First-principles data

Calculations on an O atom (bonded to 1 Ga and 2 Zn; 3.63 Å from the defect) at an O vacancy holding one H (charge +1; as H on metal; the missing O was bonded to 2 Ga and 2 Zn; nearest metals Ga at 1.7 Å, Ga at 2.2 Å, Zn at 2.5 Å, Zn at 2.5 Å and Zn at 2.9 Å) in amorphous gallium zinc oxide with an atomic Ga:Zn ratio of 2:1 with r2SCAN (remark: such values missed their lab check; a learned potential made the glass) yield a C_Q(¹⁷O) of 5.34 MHz and an asymmetry parameter η of the electric field gradient tensor of 0.38.
With HSE06 on r2SCAN geometries, we obtain for an O atom (bonded to 3 In; to 3 In and 1 Ga without the defect; 2.92 Å from the defect) at interstitial H (charge -1; as a hydroxyl; nearest metals Ga at 2.5 Å, In at 2.7 Å, In at 2.8 Å, In at 3.0 Å and In at 3.1 Å) in amorphous indium gallium oxide with an atomic In:Ga ratio of 2:1 (remark: such values missed their lab check; a learned potential made the glass; it may ionize in a larger cell; metals trap two of the electrons, and in HSE06 such forms are almost never as stable as charge +1; includes a lasting rearrangement of the glass) a C_Q(¹⁷O) of 4.21 MHz.
Calculations on an O atom (bonded to 3 In and 1 Ga; 3.45 Å from the defect) at an O vacancy (charge +2; the missing O was bonded to 2 In and 1 Ga; nearest metals In at 1.9 Å, In at 2.3 Å, Ga at 2.6 Å, Ga at 3.1 Å and In at 3.2 Å) in amorphous indium gallium oxide with an atomic In:Ga ratio of 1:1 with r2SCAN (remark: such values missed their lab check; a learned potential made the glass) yield a C_Q(¹⁷O) of -2.64 MHz and an asymmetry parameter η of the electric field gradient tensor of 0.32.
Calculations on an O atom (bonded to 3 In and 1 Zn; 2.88 Å from the defect) at interstitial H (charge -1; as H on metal; nearest metals Zn at 1.7 Å, In at 1.9 Å, In at 2.2 Å, In at 2.8 Å and In at 3.2 Å) in amorphous In-Ga-Zn oxide (In:Ga:Zn = 3:1:2) with LAK on r2SCAN geometries (remark: such values missed their lab check; a learned potential made the glass; usually not the lowest form at this charge) yield a C_Q(¹⁷O) of -3.56 MHz.
Calculations on an O atom (bonded to 4 Zn at 1.89 to 1.98 Å) in amorphous indium zinc oxide with an atomic In:Zn ratio of 1:5 (melt-quench model no. 3, without defects) with HSE06 on r2SCAN geometries (remark: such values missed their lab check; a learned potential made the glass) yield a C_Q(¹⁷O) of -1.30 MHz.
Calculations on an O atom (bonded to 4 In; 2.92 Å from the defect) at interstitial H (charge -1; as a hydroxyl; nearest metals In at 2.4 Å, In at 2.5 Å, In at 2.7 Å, In at 2.9 Å and In at 2.9 Å) in a-In2O3 with r2SCAN (remark: such values missed their lab check; a learned potential made the glass; it may ionize in a larger cell; metals trap two of the electrons, and in HSE06 such forms are almost never as stable as charge +1; includes a lasting rearrangement of the glass) yield a C_Q(¹⁷O) of -1.06 MHz and an asymmetry parameter η of the electric field gradient tensor of 0.79.
With HSE06 on r2SCAN geometries, we obtain for an O atom (bonded to 3 In and 1 Ga; 2.95 Å from the defect) at an O vacancy holding two H (charge 0; as two H on metals; the missing O was bonded to 3 In and 1 Ga; nearest metals In at 2.1 Å, Ga at 2.2 Å, In at 2.4 Å, In at 2.4 Å and Ga at 3.7 Å) in amorphous phase of In-Ga-Zn-O with 3:2:1 cation stoichiometry (remark: such values missed their lab check; a learned potential made the glass) a C_Q(¹⁷O) of 4.95 MHz.
With LAK on r2SCAN geometries, we obtain for an O atom (bonded to 4 In; 2.97 Å from the defect) at an O vacancy holding one H (charge +1; as H on metal; the missing O was bonded to 3 In and 1 Zn; nearest metals In at 1.8 Å, In at 2.0 Å, Zn at 2.2 Å, In at 2.4 Å and In at 3.4 Å) in amorphous indium zinc oxide with an atomic In:Zn ratio of 5:1 (remark: such values missed their lab check; a learned potential made the glass; includes a lasting rearrangement of the glass) a C_Q(¹⁷O) of -2.53 MHz.
With r2SCAN, we obtain for an O atom (bonded to 1 In and 2 Ga; 3.40 Å from the defect) at an O vacancy holding two H (charge +2; as one H on metal and a hydroxyl; the missing O was bonded to 1 In and 2 Ga; nearest metals Ga at 1.8 Å, Ga at 1.9 Å, In at 2.3 Å, Ga at 3.1 Å and Ga at 3.3 Å) in amorphous indium gallium oxide with an atomic In:Ga ratio of 1:5 (remark: such values missed their lab check; a learned potential made the glass) a C_Q(¹⁷O) of 3.48 MHz and an asymmetry parameter η of the electric field gradient tensor of 0.57.
With HSE06 on r2SCAN geometries, we obtain for an O atom (bonded to 2 Ga and 1 Zn; to 2 Ga and 2 Zn without the defect; 2.41 Å from the defect) at an O vacancy holding one H (charge -1; as H on metal; the missing O was bonded to 1 Ga and 3 Zn; nearest metals Zn at 1.9 Å, Zn at 2.0 Å, Ga at 2.1 Å, Zn at 2.7 Å and Ga at 2.8 Å) in amorphous In-Ga-Zn oxide (In:Ga:Zn = 1:3:6) (remark: such values missed their lab check; a learned potential made the glass; metals trap two of the electrons, and in HSE06 such forms are almost never as stable as charge +1) a C_Q(¹⁷O) of -3.74 MHz.
Calculations on an O atom (bonded to 1 In, 2 Ga and 1 Zn; 2.80 Å from the defect) at an O vacancy holding one H (charge +1; as H on metal; the missing O was bonded to 2 In and 1 Ga; nearest metals Ga at 1.9 Å, In at 1.9 Å, In at 2.5 Å, Ga at 2.9 Å and Zn at 3.0 Å) in amorphous phase of In-Ga-Zn-O with 2:3:1 cation stoichiometry with HSE06 on r2SCAN geometries (remark: such values missed their lab check; a learned potential made the glass) yield a C_Q(¹⁷O) of 3.30 MHz.
With r2SCAN, we obtain for an O atom (bonded to 2 In and 2 Zn at 1.92 to 2.22 Å) in amorphous In-Zn oxide (In:Zn = 1:2) (defect-free, quenched sample 3) (remark: such values missed their lab check; a learned potential made the glass) a C_Q(¹⁷O) of -1.50 MHz and an asymmetry parameter η of the electric field gradient tensor of 0.11.